Simulation summary

compound & space group & case & method & remark & result \\
\hline
cubic ScCu4Cd & F-43m, #216 & +1.2% biaxial strain in the (110) plane & DFT-HSE06 & - & density of states N(E) averaged over approximately EF ± 0.2 eV 0.381 states/eV per atom; E_strain 2.589 meV atom⁻¹; average in-plane stress (tensile positive) 2.341 GPa \\
tetragonal tungsten digermanide (WGe2) & I4/mmm, #139 & - & DFT-r2SCAN & - & density of states N(E) averaged over approximately EF ± 0.2 eV 0.210 states/eV per atom; Fermi-surface average of vF 4.631 10⁵ m/s; Voigt–Reuss–Hill shear modulus 150.9 GPa; VRH-averaged elastic modulus E 358.4 GPa; C11 349.1 GPa; C12 122.2 GPa \\
tetragonal Ta5Pd2 & I4/mmm, #139 & +0.8% biaxial strain in the (001) plane & LAK & - & density of states N(E) averaged over approximately EF ± 0.2 eV 0.807 states/eV per atom \\
monoclinic molybdenum diphosphide (MoP2) & C2/m, #12 & at 12 GPa & DFT-HSE06 & - & density of states N(E) averaged over approximately EF ± 0.2 eV 0.105 states/eV per atom \\
monoclinic Zr2TiPdSi4 & Pm, #6 & - & DFT-r2SCAN & - & density of states N(E) averaged over approximately EF ± 0.2 eV 0.525 states/eV per atom \\
rhombohedral ordered PbGe0.75Sn0.25 & R3m, #160 & - & DFT-PBEsol & - & density of states N(E) averaged over approximately EF ± 0.2 eV 0.184 states/eV per atom; Voigt–Reuss–Hill shear modulus 15.63 GPa; VRH-averaged elastic modulus E 41.49 GPa; C11 61.93 GPa; C12 24.98 GPa; C13 30.33 GPa \\
monoclinic Ta3Mo & P2/m, #10 & - & DFT-r2SCAN & - & density of states N(E) averaged over approximately EF ± 0.2 eV 0.988 states/eV per atom; Fermi-surface average of vF 4.682 10⁵ m/s; Drude plasma energy ħω_p averaged over directions 6.869 eV; ρ0λ averaged over transport directions 6.260 10⁻¹⁶ Ω m² \\
rhombohedral In2N & R-3m, #166 & on the lattice of Sc2N & HSEsol & - & density of states N(E) averaged over approximately EF ± 0.2 eV 0.228 states/eV per atom \\
trigonal Ga3SbN3As & P3m1, #156 & on the lattice of Ga3AlN3As & DFT-PBEsol & doubtful: this method may have relaxed the cell to another structure than the given one & density of states N(E) averaged over approximately EF ± 0.2 eV 0.261 states/eV per atom \\
hexagonal ZrNiSi & P6_3mc, #186 & on the lattice of TiNiSi & AM05 & - & density of states N(E) averaged over approximately EF ± 0.2 eV 0.256 states/eV per atom \\
hexagonal vanadium diboride & - & - & rSCAN & - & density of states N(E) averaged over approximately EF ± 0.2 eV 0.387 states/eV per atom; Fermi-surface average of vF 5.157 10⁵ m/s \\
tetragonal AgHfPd2 & P4/mmm, #123 & - & DFT-HSE06 & - & density of states N(E) averaged over approximately EF ± 0.2 eV 0.257 states/eV per atom; Fermi-surface average of vF 8.215 10⁵ m/s \\
CsCl-type LaCd & - & - & optB88-vdW & - & density of states N(E) averaged over approximately EF ± 0.2 eV 1.351 states/eV per atom; Fermi-surface average of vF 3.019 10⁵ m/s \\
trigonal BaLaGa2Ge2 & P-3m1, #164 & - & DFT (LDA) & - & density of states N(E) averaged over approximately EF ± 0.2 eV 0.464 states/eV per atom \\
Ag2LaZn3 & P6/mmm & - & DFT (LDA) & - & density of states N(E) averaged over approximately EF ± 0.2 eV 0.483 states/eV per atom \\
tetragonal Sc2CoIn & P4/mmm, #123 & -1% biaxial strain in the (100) plane & DFT-PBEsol & - & density of states N(E) averaged over approximately EF ± 0.2 eV 0.518 states/eV per atom; Fermi-surface average of vF 4.183 10⁵ m/s; spin polarization ratio near the Fermi energy 4.59 %; maximum local spin moment 0.783 μB \\
hexagonal Sc3AgGa5 & P-62m, #189 & - & DFT-HSE06 & - & density of states N(E) averaged over approximately EF ± 0.2 eV 0.360 states/eV per atom \\
HfZrRe4 & F-43m & - & AM05 & - & density of states N(E) averaged over approximately EF ± 0.2 eV 1.072 states/eV per atom \\
B1 scandium monosulfide & - & -2.25% uniaxial strain along [001], other dimensions held & SOGGA & - & density of states N(E) averaged over approximately EF ± 0.2 eV 0.476 states/eV per atom; Fermi-surface average of vF 7.857 10⁵ m/s; E_strain 8.878 meV atom⁻¹; stress along the uniaxial loading direction (positive for tension) -7.516 GPa \\
rhombohedral TiInSeS & R3m, #160 & on the lattice of ZrInSeS & DFT-r2SCAN & - & density of states N(E) averaged over approximately EF ± 0.2 eV 0.807 states/eV per atom; Fermi-surface average of vF 2.824 10⁵ m/s \\
cubic Ta2WTi & Fm-3m, #225 & on the lattice of Ta2WRu & DFT (LDA) & - & density of states N(E) averaged over approximately EF ± 0.2 eV 1.292 states/eV per atom \\
HfZr3Pd2 & P4mm & at 8 GPa & DFT (LDA) & - & density of states N(E) averaged over approximately EF ± 0.2 eV 0.621 states/eV per atom \\
orthorhombic Cu2SnTe3 & Imm2, #44 & at 4.5 GPa & DFT-r2SCAN & - & density of states N(E) averaged over approximately EF ± 0.2 eV 0.068 states/eV per atom \\
cubic PdCuAl2 & Fm-3m, #225 & - & DFT-PBEsol & - & density of states N(E) averaged over approximately EF ± 0.2 eV 0.205 states/eV per atom; Fermi-surface average of vF 11.96 10⁵ m/s; Voigt–Reuss–Hill shear modulus 48.02 GPa; VRH-averaged elastic modulus E 130.4 GPa; C11 174.6 GPa; C12 142.2 GPa \\